Simulation summary

DFT-r2SCAN predicts that MgRuO4 (P2/c) (at 600 K) has a median v_g of heat-carrying phonons along the κ_max direction of 2.7 km/s and a median lifetime of the phonons responsible for heat conduction along the easiest heat-flow direction of 2.3 ps.
DFT-r2SCAN gives high-pressure clinoenstatite (magnesium metasilicate) (at a temperature of 600 K) a median v_g (heat carriers, lowest-κ direction) of 4.2 km/s and a median τ_ph (heat carriers, lowest-κ direction) of 3.7 ps.
r2SCAN+U+rVV10 predicts that O1-CoO2 (P-3m1) (at 300 K) has a median v_g (heat carriers, lowest-κ direction) of 1.4 km/s and a median τ_ph (heat carriers, lowest-κ direction) of 39 ps.
r2SCAN+U predicts that FeAl2TeO8 (Cmmm) (at 600 K) has a median v_g (heat carriers, lowest-κ direction) of 3.1 km/s and a median τ_ph (heat carriers, lowest-κ direction) of 5.6 ps.
DFT-r2SCAN gives orthorhombic sodium dimolybdate (Cmce) (at a temperature of 300 K) a median v_g of heat-carrying phonons along the κ_max direction of 2.5 km/s and a median lifetime of the phonons responsible for heat conduction along the easiest heat-flow direction of 2.3 ps.
r2SCAN+U+rVV10 predicts that rhombohedral Mg₃CoCl₈ (R3̄m) (at a temperature of 300 K) has a median v_g of heat-carrying phonons along the κ_max direction of 2.5 km/s and a median lifetime of the phonons responsible for heat conduction along the easiest heat-flow direction of 6.2 ps.
DFT-r2SCAN gives orthorhombic AuRhSnS₃ (Cmcm) (at a temperature of 300 K) a median v_g (heat carriers, lowest-κ direction) of 1.3 km/s and a median τ_ph (heat carriers, lowest-κ direction) of 15 ps.
DFT-r2SCAN predicts that trigonal SrPtTeO₆ (P312) (at a temperature of 600 K) has a median v_g of heat-carrying phonons along the κ_max direction of 2.1 km/s and a median lifetime of the phonons responsible for heat conduction along the easiest heat-flow direction of 6.7 ps.
r2SCAN+U gives monoclinic AlMoO₃ (P2₁/m) (at a temperature of 600 K) a median v_g of heat-carrying phonons along the κ_max direction of 3.0 km/s and a median lifetime of the phonons responsible for heat conduction along the easiest heat-flow direction of 7.0 ps.
r2SCAN+rVV10 gives rhombohedral CrHf₃Se₈ (R3̄m) (at a temperature of 300 K) a median v_g (heat carriers, lowest-κ direction) of 1.2 km/s and a median τ_ph (heat carriers, lowest-κ direction) of 42 ps.
r2SCAN+rVV10 predicts that claudetite I (arsenic trioxide) (at a temperature of 300 K) has a median v_g (heat carriers, lowest-κ direction) of 1.1 km/s and a median τ_ph (heat carriers, lowest-κ direction) of 6.7 ps.
r2SCAN+rVV10 predicts that orthorhombic CsDyZnSe₃ (Cmcm) (at a temperature of 600 K) has a median v_g (heat carriers, lowest-κ direction) of 1.1 km/s and a median τ_ph (heat carriers, lowest-κ direction) of 7.7 ps.
r2SCAN+rVV10 gives PtGeS3 (C2/m) (at 600 K) a median v_g of heat-carrying phonons along the κ_max direction of 2.9 km/s and a median lifetime of the phonons responsible for heat conduction along the easiest heat-flow direction of 12 ps.
r2SCAN+rVV10 gives trigonal W₃MoSe₄S₄ (P3m1) (at a temperature of 300 K) a median v_g (heat carriers, lowest-κ direction) of 1.3 km/s and a median τ_ph (heat carriers, lowest-κ direction) of 200 ps.
r2SCAN+rVV10 predicts that monoclinic Pt₂SeS₃ (C2/m) (at a temperature of 600 K) has a median v_g of heat-carrying phonons along the κ_max direction of 2.4 km/s and a median lifetime of the phonons responsible for heat conduction along the easiest heat-flow direction of 28 ps.
DFT-r2SCAN gives YTa7O19 (P-6c2) (at 300 K) a median v_g of heat-carrying phonons along the κ_max direction of 2.9 km/s and a median lifetime of the phonons responsible for heat conduction along the easiest heat-flow direction of 40 ps.